compound & symmetry & theory & lowest phonon frequency at cell-doubling wavevectors from a machine-learning potential (negative if imaginary) [cm-1] \\
\hline
Na3PO4 & Pbcm & a learned potential, harmonic, on a structure that the potential relaxed and DFT didn't & -31 \\